| Crystal | Symmetry | Case | Theory | Result | experiment |
|---|---|---|---|---|---|
| Hf-Ta-W-Ga compound HfTa4WGa4 | P4/m, No. 83 | spin-orbit: if heavy | the Boltzmann equation for a metal (on r²SCAN's electron-phonon coupling, with PBEsol's spin-orbit correction) | resistivity due to electron-phonon scattering at 300 K 22.95 μΩ-cm; phonon-limited resistivity at 300 K along the most conductive direction (r2SCAN, with any spin-orbit correction) 13.70 μΩ-cm; resistivity anisotropy ρ_max/ρ_min (r2SCAN, with any spin-orbit correction) 2.53; conduction-electron mean free path at 300 K calculated with r2SCAN plus any correction for spin-orbit interaction 10.2 nm; Drude relaxation time at 300 K (r2SCAN, with any spin-orbit correction) 18.4 fs; electrical resistivity of a square nanowire 8 nm wide at 300 K (r2SCAN, with any SOC correction) 28.2 μΩ-cm | - |
| Ti2BeB3 | Imma | spin-orbit: if heavy | phonons alone in r²SCAN, at 300 K | resistivity due to electron-phonon scattering at 300 K 16.40 μΩ-cm; conduction-electron mean free path at 300 K calculated with r2SCAN plus any correction for spin-orbit interaction 10.5 nm | - |
| Sc2HfN3 (scandium hafnium nitride) | P-3m1, No. 164 | spin-orbit: if heavy | the Boltzmann equation for a metal (on r²SCAN's electron-phonon coupling, with PBEsol's spin-orbit correction) | resistivity due to electron-phonon scattering at 300 K 13.27 μΩ-cm; phonon-limited resistivity at 300 K along the most conductive direction (r2SCAN, with any spin-orbit correction) 12.04 μΩ-cm; resistivity anisotropy ρ_max/ρ_min (r2SCAN, with any spin-orbit correction) 1.38; conduction-electron mean free path at 300 K calculated with r2SCAN plus any correction for spin-orbit interaction 11.7 nm; Drude relaxation time at 300 K (r2SCAN, with any spin-orbit correction) 12.9 fs; electrical resistivity of a square nanowire 8 nm wide at 300 K (r2SCAN, with any SOC correction) 28.8 μΩ-cm | - |
| Fe-Ni-Pd compound Fe2NiPd | P4/mmm, No. 123 | - | phonons alone in PBEsol, with the spins held in order, at 300 K | resistivity due to electron-phonon scattering at 300 K 2.75 μΩ-cm; electronic mean free path ℓ (300 K, phonon scattering only) 55.4 nm | - |
| Co-Ni compound CoNi | Pmma, No. 51 | - | phonons alone in PBEsol, with the spins held in order, at 300 K | resistivity due to electron-phonon scattering at 300 K 2.21 μΩ-cm; electronic mean free path ℓ (300 K, phonon scattering only) 61.7 nm | CoNi (Fm-3m): resistivity = 24 μΩ cm (298 K) |